reaction Mo((CH3)3CN)2* → Mo(CH3C(CH2)(CH3)N)((CH3)3CN)* + H* on Mo(111) by optB88-vdW//rev-vdW-DF2 (remark: the same calculation in rev-vdW-DF2 missed its lab check) -> activation energy from the adsorbed reactant 0.82 eV
SiOC(CF₃)(CHC(CF₃)(O))* → hfac* + Si* on the Rh(211) surface, hfac: hexafluoroacetylacetonate by r2SCAN+rVV10//rev-vdW-DF2 (remark: the same calculation in rev-vdW-DF2 missed its lab check; the barrier may be too low, as DFT didn't follow the whole path; the slab's lower magnetic state isn't used) -> activation energy from the adsorbed reactant 1.19 eV